Crystal & Case & Method & Remark & Result \\
\hline
bond scission in CH$_{2}$CHCHCH* yielding CHCHCHCH* + H* on hexagonal MoSi$_{2}$(10-11) terminated by Si atoms & - & harmonic transition-state theory on RPBE//rev-vdW-DF2 & the barrier may be far too high, as the path may not begin at the reactant's lowest pose & log10 of the forward rate constant in s⁻¹ (200 °C) 4.5; log10 of the forward rate constant in s⁻¹ (300 °C) 5.9; log10 of the forward rate constant in s⁻¹ (400 °C) 7.0; log10 of the backward rate constant in s⁻¹ (300 °C, per site at unit coverages) 5.0 \\
aqueous-phase [Sn(C$_{2}$H$_{8}$N$_{2}$)(H$_{2}$O)$_{2}$]2+ & seesaw, singlet, ligand bound by 2 amine N; ligand, in any protonation state: ethylenediamine & ωB97M-V/SMD//B3LYP-D4 with 12 explicit outer waters & - & total intrinsic atomic orbital charge on the outer waters 0.37 e \\